Simulation summary

| formula | symmetry | case | experiment | theory | remark | result |
|---|---|---|---|---|---|---|
| MnNiN2 | I-42d | Zn at the Ni position, 1 in 8 | - | HSE06 | doubtful: it includes the strain energy of another functional's geometry | energy of substitution -0.41 eV |
| SrCaGeO4 | Cmcm | - | - | PBEsol | doubtful: it relaxed to a cell whose proportions differ from the given one's by over 8% | calculated bandgap 2.96 eV |
| cadmium metagermanate perovskite | - | Si at the Ge position, 1 in 8 | - | HSE06 | - | energy of substitution -2.60 eV |
| Ti2Cr | I4/mmm | - | - | BLYP | - | electronic density of states near the Fermi level (within about 0.2 eV) 1.798 states/eV per atom; average band velocity magnitude at EF 2.290 10⁵ m/s |
| Cu2SiS3 | Fdd2 | (010) facet, 11.0 Å film | - | r2SCAN | - | surface energy 0.47 J/m2 |
| LaAg2SnGe | I4mm | (100) facet, 8.8 Å film | - | PBEsol | - | work function Φ 3.65 eV |
| C11b molybdenum digermanide | - | - | a = 3.313, c = 8.195 Å (β, X-ray diffraction) | r2SCAN | - | lattice parameter a 3.319 angstrom; c-axis lattice parameter 8.194 angstrom |
| TlPtAsO6 | P312 | (11-20) surface, 10.2 Å film | - | HSE06 | - | surface energy 1.42 J/m2 |
| WMoS4 | Cm | sheet, 1 layer | - | HSE12s | - | conduction band minimum below the vacuum level 4.14 eV |
| MgCd3HgTe5 | Cm | (010) facet, 4.6 Å film | - | rMS-RPBEl | - | calculated bandgap 2.14 eV |
| LiFeTi2O6 | R3 | neutral antisite Li on the Ti sublattice (6-fold site), 40-atom cell | - | PBEsol+DMFT | not the ground state | maximum PM-phase persistent d-shell moment 4.340 μB; largest instantaneous d-electron local moment 4.412 μB |
| MgCdHgS3 | - | (010) film, about 8 Å thick ({100} on the underlying tetragonal axes), with Se for the outermost S | - | WC | - | valence band maximum below the vacuum level 5.50 eV |
| Tl2ZnSnSe4 | I-42m | (100) facet, 4.0 Å film | - | HSE06 | - | nearest-neighbor distance averaged over all atoms 2.735 angstrom; film thickness t from the outermost nuclear positions 2.507 angstrom; shortest nearest-neighbor distance 2.531 angstrom |
| Sc5RhAg4 | P4/mmm | Hf at the Sc position (next to 8 Ag), 1 in 20 | - | PBEsol | - | electronic density of states near the Fermi level (within about 0.4 eV) 0.904 states/eV per atom |
| Pt2Ni | I4/mmm | (100) surface, 6.8 Å film | - | N12 | - | magnetization M 0.47 μB/atom |
| MgZr2N3 | Pnma | Cu at the Mg position, 1 in 8 | - | HSE06 | doubtful: it includes the strain energy of another functional's geometry | energy of substitution 2.83 eV |
| Rb2ThPbS4 | P2/m | neutral antisite Pb on the Th sublattice, 32-atom cell, from the pure elements | - | PBEsol | doubtful | energy of formation 6.33 eV |
| molybdenum(VI) nitride trichloride | P-1 | neutral N vacancy (site 2 of 2), 40-atom cell | - | rVV10 | - | total magnetization of the cell 3 μB |
| LiSr3Ru2O9 | P-3 | Ba substituting for Sr (site 1 of 2), 1 in 9 | - | PET-MAD-S 1.6 (machine-learned potential) | doubtful: the cell's symmetry or starting geometry may have kept it from a lower structure | energy of substitution 0.08 eV |
| Na3BrI2 | Immm | neutral Na vacancy (site 2 of 2), 30-atom cell | - | r2SCAN | - | mean outward displacement of first-shell atoms from the defect site 0.041 angstrom; largest host-atom relaxation distance 0.181 angstrom |
| La2Pd6In | P-3m1 | (10-11) facet, 11.6 Å film | - | r2SCAN | - | work function Φ 2.76 eV |
| CdSn2Te3 | I4/mmm | Ge substituting for Sn, 1 in 10 | - | PET-OMAD-S (machine-learned potential) | - | energy of substitution 0.40 eV |
| Ca2Cu3Zn | Fmmm | neutral Zn vacancy, 36-atom cell, from the pure elements | - | BEEF-vdW | doubtful: it includes the strain energy of another functional's geometry | energy of formation 0.66 eV |
| Ti2WB2 | P4/mbm | - | - | r2SCAN | - | lattice parameter a 6.017 angstrom; c-axis lattice parameter 3.175 angstrom; density 8.704 g/cm^3; nearest-neighbor distance averaged over all atoms 2.178 angstrom; shortest nearest-neighbor distance 1.824 angstrom |
| Mg3RhCu2 | - | (110) thin film, about 9 Å thick, with Ag for the outermost Mg | - | HSEsol | - | calculated bandgap 0.00 eV |
| NiAgCuAl4 | Pm | - | - | SevenNet-0 (machine-learned potential) | - | ΔHf -0.17 eV/atom |
| Cd3ZnS3Te | P3m1 | Ga at the Zn position, 1 in 4 | - | r²SCAN+rVV10 | doubtful: the moment doesn't fit the electron count, so bands are partly filled on this k-mesh | calculated E_LUMO − E_HOMO 0.000 eV |
| YInSe3 | P3m1 | Sb at the Se position (next to 1 In), 1 in 27 | - | rVV10 | - | total magnetization of the cell 1 μB; largest atomic spin magnetic moment 0.285 μB |
| lead metastannate | C2/m | (100) facet, 18.8 Å film | - | r2SCAN | - | conduction band minimum below the vacuum level 4.18 eV |
| LiLaGe2 | Pnma | neutral La vacancy, 32-atom cell, from the pure elements | - | MACE-MPA-0 (machine-learned potential) | - | energy of formation 3.44 eV |
| AgSn2Bi | P21/m | (001) facet, 11.1 Å film | - | HSE06 | - | work function Φ 4.11 eV |
| D022 WNi3 | - | - | - | MACE-MPA-0 (machine-learned potential) | - | GH 108.4 GPa; aggregate Young's modulus Y (VRH) 284.6 GPa; C11 339.5 GPa; C12 213.4 GPa; C13 195.7 GPa; C33 395.9 GPa |